## Ti₈Cd in I4/mmm
PET-MAD-S 1.6 (machine-learned potential) results
ΔH_f: 0.00 eV atom⁻¹

## Ni₆Al₅Ge in Cmmm
hybrid DFT (HSE06) results
ΔH_f: -0.64 eV atom⁻¹

## TaNbS₄ in Cm
rev-vdW-DF2 results
ΔH_f: -1.21 eV atom⁻¹

## Sc₂AuIn in P4/mmm
hybrid DFT (HSE06) results
ΔH_f: -0.68 eV atom⁻¹